{"formula": "Mg3CdO4", "sg": "Cmmm", "case": "N substituting for O (next to 1 Cd and 5 Mg), 1 in 16", "xc": "r²SCAN", "calculated E_gap (HOMO-LUMO) [eV]": 0.736}